Simulation summary

hexagonal Lu2O3, (0001)-oriented surface, 11.5 Å film
functional: DFT-PBE
surface energy: 0.74 J/m²

VAg3 [Pm-3m], (111) surface, 7.2 Å film
functional: DFT-PBE
surface energy: 0.95 J/m²